When Th3Pt4 (space group I-43d, no. 220) is calculated with r2SCAN meta-GGA, the volumetric mass density is 14.82 g/cm3, the energy relative to competing phases is 34 meV per atom, the crystal binding energy relative to isolated atoms is 7.07 eV per atom and the electronic DOS g(E_F) is 0.50 per eV per atom.
When LiZnSb (space group F-43m, no. 216) is calculated with r2SCAN meta-GGA, the volumetric mass density is 5.05 g/cm3 and the crystal binding energy relative to isolated atoms is 2.31 eV per atom. As measured, LiZnSb (GaGeLi type, P63mc) has a density of 5.222 g/cm³.
When wolframite InTaO4 is calculated with optB86b-vdW, the volumetric mass density is 8.14 g/cm3 and the energy relative to competing phases is -48 meV per atom.
We ran r²SCAN+rVV10 on Ba4HgBi2 (space group I4/mcm, no. 140) and found that its volumetric mass density is 6.55 g/cm3, its energy relative to competing phases is 188 meV per atom, its crystal binding energy relative to isolated atoms is 2.94 eV per atom and its electronic DOS g(E_F) is 0.39 per eV per atom.